NbNF (space group P4/mmm) / r2SCAN / energy relative to competing phases 32 meV per atom
GaZn2AgSe4 (space group I-4, No. 82) / r2SCAN / energy relative to competing phases 21 meV per atom
Ti3ScN3 (space group Cm, No. 8) / r2SCAN / energy relative to competing phases 28 meV per atom / DOS at the Fermi level 0.41 per eV per atom
Na2KPO4 (space group Pna2_1, No. 33) / r2SCAN / energy relative to competing phases -5 meV per atom
Al3Mg6Bi2SbTe6 (space group P31m, No. 157) / r²SCAN+rVV10 / energy relative to competing phases 41 meV per atom
Zn2Li4P2S (space group P-3m1, No. 164) / r²SCAN+D4 / energy relative to competing phases 31 meV per atom
Hf8AgLaCa2Ba4O24 (space group Pm, No. 6) / r2SCAN / energy relative to competing phases 51 meV per atom / cohesive energy 6.96 eV per atom
Au2Ag2SiSe4 (space group C2, No. 5) / r²SCAN+rVV10 / energy relative to competing phases 31 meV per atom
TaPo2Te3 (space group Cmcm, No. 63) / vdW-DF-cx (remark: with spin-orbit coupling) / energy relative to competing phases 88 meV per atom
ScRhO3 (space group R3c) / r2SCAN / energy relative to competing phases 15 meV per atom
WHfRbCsB2O9 (space group P2_1, No. 4) / r2SCAN / energy relative to competing phases 28 meV per atom
Ti3ZnBi2Sr2O12 (space group Cm, No. 8) / r2SCAN / energy relative to competing phases 37 meV per atom
AlOs4Zr3 (space group R-3m, No. 166) / r2SCAN (remark: with spin-orbit coupling) / energy relative to competing phases 35 meV per atom
SbSe (space group Cmce) / r²SCAN+rVV10 / energy relative to competing phases 5 meV per atom
Cs4KNiO4 (space group P21/c) / r²SCAN+U / energy relative to competing phases 48 meV per atom
BiAgTeSe (space group R3m, No. 160) / HSE06+D3 / energy relative to competing phases 17 meV per atom
CuMoO4 (cupric molybdate) (space group C2/c, No. 15) / r²SCAN+U / energy relative to competing phases 38 meV per atom
Hf3LuC4 (space group Cmmm, No. 65) / r2SCAN / energy relative to competing phases 52 meV per atom / DOS at the Fermi level 0.26 per eV per atom
TaTi3Mg8CO7N4 (space group P3m1, No. 156) / r2SCAN / energy relative to competing phases 16 meV per atom / cohesive energy 5.80 eV per atom
Ti8Fe4GdCa2NaO24 (space group Pmm2, No. 25) / r²SCAN+U / energy relative to competing phases 13 meV per atom
2H-tungsten(IV) telluride / HSE06 (remark: with spin-orbit coupling) / energy relative to competing phases 44 meV per atom
ordered ZnSb1.5As0.5 (space group P2_1/c, No. 14) / r2SCAN / energy relative to competing phases 29 meV per atom
SnFeCuLiS4 (space group I-4, No. 82) / r2SCAN / energy relative to competing phases 27 meV per atom
ReHfK2O6 (space group Fm-3m, No. 225) / r²SCAN+rVV10 / energy relative to competing phases -12 meV per atom